First-principles data

HfZrGe2O8 (space group C222, #21) / CHGNet 0.3.0 (machine-learned potential) / G_Hill 41.29 GPa / VRH Young's modulus 114.4 GPa / ν (Hill average) 0.385 / longitudinal sound velocity vl (polycrystalline) 6.136 km/s / shear sound speed (polycrystalline) 2.650 km/s / Debye temperature derived from elastic moduli 381.2 K
Ga4Sb2AsP (space group P-42m, #111), in the In4Sb2AsP lattice / DFT (PBE) / mean nearest-neighbour (NN) spacing 2.699 Å / mean Ga-site bond distance (CN = 4) 2.754 Å